DFT results

Pt2HfO6 [P-31m, no. 162] was studied in PBEsol, where its volume equals 11 Å³ per atom. Within HSE06, AlIn3N3As [Cm, no. 8] is found to have an enthalpy of formation of -0.2 eV per atom. Within PBEsol, Zn3GeN [Pm-3m, no. 221] is found to have a lowest optical-branch frequency at the BZ center (negative for an imaginary mode) of -88.24 cm⁻¹. TiZr2HfO8 [P-42m, no. 111] was studied in HSE06+BSE, where its binding energy of the lowest zero-momentum exciton equals 0.617 eV, its energy of the lowest optically active exciton equals 4.591 eV and its index of refraction n at a wavelength of 589 nm accounting for electron-hole attraction equals 2.339.